Simulation summary

Formula & Symmetry & Method & Result \\
\hline
tungsten titanium vanadium sulfide W$_{2}$TiVS$_{8}$ & Pmm2 & PBE+D3(BJ) & density of electronic states g(E) within roughly 0.4 eV on either side of the Fermi level 0.474 states/eV per atom \\
ordered Ga$_{1.5}$Al$_{1.5}$N$_{2}$P & Cm & DFT-PBEsol & cell length a 12.27 angstrom; b 3.364 angstrom; cell length c 8.130 angstrom; density 4.197 g/cm3; mean nearest-neighbour distance 1.994 angstrom; conventional-cell β 105.8 ° \\